A neutral strontium antisite on the copper site (Sr_Cu) in tetragonal SrCuGe (space group P4/nmm, no. 129) (vs. pure elements, 24 atoms/cell) was studied in DFT-HSE06 (remark: doubtful: it includes the strain energy of another functional's geometry), where its formation energy equals 2.18 eV.
A neutral zirconium antisite on the antimony site (Zr_Sb) (next to 3 Ti and 3 Zr) in trigonal ZrTi3Sb2P2 (space group P3m1, no. 156) (vs. pure elements, 32 atoms/cell) was studied in LAK (remark: doubtful: it includes the strain energy of another functional's geometry), where its formation energy equals 3.60 eV.
Within OFR2, a neutral Pd vacancy (site 4 of 5) in CrPd14Te (space group P4/mmm) (32-atom cell, from the pure elements) (remark: doubtful: it includes the strain energy of another functional's geometry) is found to have a formation energy of 0.73 eV.
Within SG4, a neutral sulfur-site vacancy (V_S) (3-fold site) in monoclinic PbCd5S2Se4 (space group Cm, no. 8) (vs. pure elements, 36 atoms/cell) (remark: doubtful: it includes the strain energy of another functional's geometry) is found to have a formation energy of 2.35 eV.